Within r²SCAN, YTiIr (space group P4/nmm) is found to have a dNN(Ti–Ir) of 2.55 Å and a dNN(Y–Ir) of 2.92 Å. Within r2SCAN + SOC, YVSeS3 (space group P-1) is found to have a valence-band spin splitting of 0.00 meV, a valence-band spin-splitting strength αv of 0.00 eV Å, a spin splitting ΔCB of 0.00 meV and a conduction-band spin-splitting constant α of 0.00 eV Å.